Simulation summary

We ran HSE06 on CdZnTe2 (R3m) and found that its calculated bandgap energy is 1.6 eV.

When ordered Sc0.5In0.25Ga0.25N (P4mm) is calculated with PBEsol, the volume is 11 Å³/atom.

When ordered Sn0.5Ge0.25Si0.25O2 (C2/m) is calculated with PBEsol, the conduction-band effective mass is 0.23 m₀.

We ran PBEsol on CdAlBiS (R3m) and found that its C44 is 16.25 GPa, its Poisson's ratio (Voigt–Reuss–Hill average) is 0.325, its longitudinal wave velocity of the polycrystalline aggregate is 3.618 km s⁻¹, its S-wave velocity of the polycrystalline material is 1.842 km s⁻¹ and its Debye temperature derived from elastic moduli is 202.0 K.

We ran PBEsol on KYPo2 (P63/mmc) and found that its direction-averaged hole mass m_h (harmonic mean) is 0.287 m₀, its arithmetic mean of the Voigt and Reuss shear moduli is 15.46 GPa, its modulus of elasticity (Hill average) is 38.84 GPa, its C11 is 47.89 GPa and its C12 is 17.72 GPa.

When Cr4Pd (Fmmm) (cell parameters taken from V4Pd) is calculated with PBEsol, the electronic density of states near the Fermi level (within about 0.2 eV) is 1.181 states/eV per atom.

We ran optB86b-vdW on Ta2Si (I4/mcm) ((110) biaxial strain, ε = -2.4%) and found that its electronic density of states near the Fermi level (within about 0.2 eV) is 0.537 states/eV per atom.

We ran PBEsol on ZrPdGe (P-62m) (remark: without LO-TO splitting) and found that its highest Γ-point phonon frequency is 246 cm^-1.

Experimentally, unstrained LaZn (B2, Pm-3m) has a band gap of 0 eV (a metal, no gap). We ran LDA on LaZn (Pm-3m) (cell parameters taken from LuZn) and found that its calculated bandgap energy is 0.0 eV.

When In5NAs4 (Imm2) is calculated with PBEsol, the S-wave velocity of the polycrystalline material is 2.180 km s⁻¹ and the Debye temperature derived from elastic moduli is 247.9 K.

We ran rVV10 on AlSiTe (R-3m) and found that its formation energy is -0.2 eV/atom.

We ran PET-OMat-S (machine-learned potential) on Cu2In3 (P-3m1) (cell parameters taken from Ni2In3) and found that its minimum optical phonon frequency ω_min at the Γ point (imaginary modes negative) is 85.30 cm^-1.